Task: estimate the r2SCAN+rVV10 result for orthorhombic Rb6Sn2S7 (P212121, #19).
Answer: formation enthalpy -1.2 eV atom⁻¹

Q: What does r2SCAN+U give for trigonal Ba3MnPu2O9 (P-3m1, #164)?
A: The formation enthalpy is -3.1 eV atom⁻¹.

Q: What does DFT-r2SCAN give for Ni2GaAs (P21/c)?
A: The formation enthalpy is -0.3 eV atom⁻¹.

Q: What does DFT-r2SCAN give for monoclinic NaPaNp2O8 (C2, #5)?
A: The formation enthalpy is -3.3 eV atom⁻¹.

Task: estimate the DFT-r2SCAN result for tetragonal Y2FeIn (P4/mmm, #123).
Answer: formation enthalpy -0.2 eV atom⁻¹

Q: What does DFT-r2SCAN give for hexagonal Na2AuSn3 (P63/mmc, #194)?
A: The formation enthalpy is -0.3 eV atom⁻¹.

Q: What does DFT-r2SCAN give for monoclinic V9Mo2 (C2/m, #12)?
A: The formation enthalpy is -0.1 eV atom⁻¹.

Q: What does DFT-r2SCAN give for orthorhombic RhAuSn4 (Pbam, #55)?
A: The formation enthalpy is -0.2 eV atom⁻¹.

Q: What does r2SCAN+rVV10 give for monoclinic PbSn3S4 (Pm, #6)?
A: The formation enthalpy is -0.5 eV atom⁻¹.

Q: What does DFT-r2SCAN give for cubic ZrPd7 (Fm-3m, #225)?
A: The formation enthalpy is -0.4 eV atom⁻¹.

Q: What does DFT-r2SCAN give for rhombohedral Ca4Pd2Pt (R-3m, #166)?
A: The formation enthalpy is -0.7 eV atom⁻¹.

Task: estimate the r2SCAN+rVV10 result for Rb3TlPu3Se8 (R-3m).
Answer: formation enthalpy -1.5 eV atom⁻¹

Task: estimate the r2SCAN+rVV10 result for triclinic C7H6O4N3S2Cl (P1, #1).
Answer: formation enthalpy -0.3 eV atom⁻¹

Q: What does DFT-r2SCAN give for Rh2CrAl (Fm-3m)?
A: The formation enthalpy is -0.6 eV atom⁻¹.

Task: estimate the DFT-r2SCAN result for CaMg5Pt2 (Immm).
Answer: formation enthalpy -0.6 eV atom⁻¹

Task: estimate the DFT-r2SCAN result for Sc4MgPd3 (P4/mmm).
Answer: formation enthalpy -0.7 eV atom⁻¹

Q: What does r2SCAN+U give for Ba4Mn3TiO12 (R-3m)?
A: The formation enthalpy is -2.8 eV atom⁻¹.

Task: estimate the r2SCAN+rVV10 result for monoclinic CaYAuTe3 (P21/m, #11).
Answer: formation enthalpy -1.3 eV atom⁻¹

Q: What does r2SCAN+rVV10 give for triclinic RuW2Te4 (P1, #1)?
A: The formation enthalpy is -0.2 eV atom⁻¹.

Task: estimate the DFT-r2SCAN result for trigonal AgGa(SeO4)2 (P-3, #147).
Answer: formation enthalpy -0.9 eV atom⁻¹

Task: estimate the DFT-r2SCAN result for tetragonal MgHfIrPt (I-4m2, #119).
Answer: formation enthalpy -1.0 eV atom⁻¹

Q: What does DFT-r2SCAN give for Sc3Ni7P4 (C2/m)?
A: The formation enthalpy is -1.0 eV atom⁻¹.

Q: What does r2SCAN+U give for Sr3NiOs2O9 (P-3m1)?
A: The formation enthalpy is -2.2 eV atom⁻¹.

Q: What does r2SCAN+rVV10 give for rhombohedral Rb4Sm3BiS8 (R-3m, #166)?
A: The formation enthalpy is -1.9 eV atom⁻¹.

Task: estimate the DFT-r2SCAN result for orthorhombic Pd3CuAg2 (Cmmm, #65).
Answer: formation enthalpy -0.1 eV atom⁻¹

Q: What does DFT-r2SCAN give for rhombohedral LaAg3S3 (R-3, #148)?
A: The formation enthalpy is -1.0 eV atom⁻¹.

Task: estimate the r2SCAN+rVV10 result for BaAgNbS4 (P21/m).
Answer: formation enthalpy -1.3 eV atom⁻¹

Q: What does DFT-r2SCAN give for Co6GaAl5 (Cmmm)?
A: The formation enthalpy is -0.5 eV atom⁻¹.

Task: estimate the DFT-r2SCAN result for tetragonal CuSn4 (I4/mmm, #139).
Answer: formation enthalpy 0.1 eV atom⁻¹

Task: estimate the r2SCAN+rVV10 result for triclinic C22H20B2F8N4 (P-1, #2).
Answer: formation enthalpy -0.6 eV atom⁻¹

Task: estimate the r2SCAN+rVV10 result for monoclinic RaIn2I8 (C2/m, #12).
Answer: formation enthalpy -1.0 eV atom⁻¹

Task: estimate the DFT-r2SCAN result for trigonal Ba3Tm2OsO9 (P-3m1, #164).
Answer: formation enthalpy -3.0 eV atom⁻¹